DFT results

Task: estimate the LAK on r2SCAN geometries result for an O atom (neighbours Ga at 1.86 Å (which has 5 O), Ga at 1.87 Å (4 O), Ga at 1.90 Å (4 O); 2.38 Å from the defect) at an O vacancy holding one H (charge +1; as H on metal; the missing O was bonded to 4 Ga; nearest metals Ga at 1.8 Å, Ga at 2.1 Å, Ga at 2.2 Å, Ga at 2.3 Å and Ga at 3.4 Å) in non-crystalline Ga2O3 (remark: such values missed their lab check; a learned potential made the glass).
Answer: ¹⁷O quadrupolar coupling constant C_Q 7.01 MHz and quadrupolar asymmetry parameter η_Q 0.15

Task: estimate the HISS + transition-state theory with a kT/h prefactor result for a near-interface Si dangling bond backed by three O, SiO2 on Si0.75Ge0.25(001) strained to Si (3.6 Å into the amorphous SiO2 from interface 2, total charge +1, reaction: Si-H + H on an anion → bare Si + H2) (remark: one path at one site in one model; the same calculation in HSE06 missed its lab check).
Answer: log10 of the zero-point-energy-corrected forward reaction frequency in Hz (s⁻¹) at 125 °C 4.0, log10 of the zero-point-energy-corrected forward reaction frequency in Hz (s⁻¹) at 400 °C 7.9, zero-point-corrected log10 of the reverse reaction rate in s⁻¹ at 125 °C 7.3 and zero-point-corrected log10 of the reverse reaction rate in s⁻¹ at 400 °C 9.8

Task: estimate the r2SCAN meta-GGA result for a Zn atom (bonded to 5 O; to 4 O without the defect; 3.00 Å from the defect) at an O vacancy holding one H (charge -1; as H on metal; the missing O was bonded to 3 In and 1 Zn; nearest metals Ga at 1.6 Å, In at 1.7 Å, In at 2.4 Å, Zn at 3.0 Å and In at 3.6 Å) in amorphous mixed oxide of indium, gallium and zinc in the atomic proportions 2:1:1 (remark: such values missed their lab check; a learned potential made the glass; metals trap two of the electrons, and in HSE06 such forms are almost never as stable as charge +1).
Answer: C_Q (e²qQ/h) of ⁶⁷Zn -10.0 MHz and quadrupolar asymmetry parameter η_Q 0.78

Task: estimate the rev-vdW-DF2 result for CH3O adsorbed on the Ru(0001) surface with 1.9 preadsorbed EtCp ligands per nm² (1.59 nm² cell) (remark: this method missed its lab check on clean surfaces; the clean surface's cell may differ in width).
Answer: weakening of adsorption relative to the clean surface (positive if weaker) 0.16 eV

Q: What does B2GP-PLYP-D3(BJ)//ωB97X-D3(BJ) give for the gas-phase dissociative ionization e⁻ + CrI → Cr⁺ + I + 2 e⁻ (remark: not checked against measurements; includes a large, rough spin-orbit shift)?
A: The reaction threshold energy from thermochemistry at 0 K is 9.49 eV.

Task: estimate the rev-vdW-DF2 result for an ordered monolayer of the phosphonic acid C10H6F17O3P (R-PO(OH)2 → RPO3H* + H*, R = 1H,1H,2H,2H-perfluorodecyl, H* on a surface anion) on clean (101) facet of anatase-phase TiO2 (3.45 molecules per nm², 2 per cell) (remark: this kind of calculation missed its lab check; such changes were mostly too negative).
Answer: coating-induced vacuum level shift without band bending 0.38 eV

Q: What does r2SCAN ΔSCF on r2SCAN+rVV10 geometries give for a C atom (bonded to H, 2 C and Ru; one of 10 alike) of intact adsorbed RuCp2 on bare, unpassivated amorphous InGaZnO4 (coverage 0.86 per nm²) (remark: its lab check passed, but had no case like this; one small patch, and a learned potential made the glass; a bond of the surface opens)?
A: The BE(C 1s) relative to E_vac of the surface prior to adsorption (single-line experimental calibration) is 291.29 eV.

Q: What does LAK on r2SCAN geometries give for an O atom (bonded to 4 In at 2.10 to 2.29 Å) in amorphous In2O3 (defect-free, quenched sample 4) (remark: such values missed their lab check; a learned potential made the glass)?
A: The ¹⁷O quadrupolar coupling constant C_Q is 2.22 MHz.